DFT results

With PBE, we obtain for MgCuIn4S8 (space group F-43m) (remark: doubtful: it includes the strain energy of another functional's geometry) an energy relative to the composition-weighted average of CuIn2S4 and MgIn2S4 in their I41/amd forms of 5.646 meV atom⁻¹.